surface reaction Co(TMEDA)Cl2(ads) + Al(CH3)2Cl(ads) → Co(TMEDA)Cl(ads) + Al(CH3)2Cl2(ads) on CoAl(110) with Al/Co termination, tmeda: tetramethylethylenediamine
functional: r2SCAN+rVV10//rev-vdW-DF2
remark: this method puts whole depositions too far uphill; the energy of spin polarization is rev-vdW-DF2's; a bond is so stretched that an adsorbate may be little more than its pieces; a pose with a barely broken bond is lower; the slab's lower magnetic state isn't used
reaction energy for separately adsorbed reactants and products: -1.31 eV

methylated amorphous SiO2 (a model of SiOCH), with 2.8 Si-CH3 and 1.4 OH per nm², reaction O-H* + SiMe2(NMe2)2 → O-SiMe2(NMe2)* + HNMe2 (SiMe2(NMe2)2 = bis(dimethylamino)dimethylsilane), 1.45 nm² cell
functional: ωB97M-V//r2SCAN+rVV10 with a CCSD(T) cluster correction
remark: not checked against measurements; one patch of a glass that a learned potential made; the slab may have a lower form
adsorbed-product state energy with respect to the isolated reactants: -1.62 eV
overall reaction energy, separated reactants to separated products: -1.16 eV
energy of desorption of the volatile product: 0.46 eV

the reaction RuCl2(CO)2* → RuCl2(CO)* + CO* on Ru(0001) precovered with 5.9 Cl per nm², 1.02 nm² cell
functional: optB88-vdW//rev-vdW-DF2
remark: this method puts whole depositions too far uphill; an adsorbed state may be short-lived
reaction energy for separately adsorbed reactants and products: -0.39 eV

clean W(110), reaction MoOCl4 → MoOCl3* + Cl* at a full inhibitor layer of 3-hexyne (bound by hexyne → C6H9* + ½ H2; 3.4 per nm²), 1.48 nm² cell
functional: r2SCAN+rVV10
remark: not checked against measurements; a product has no bond to the surface, and might desorb
adsorbed-product state energy with respect to the isolated reactants: -1.57 eV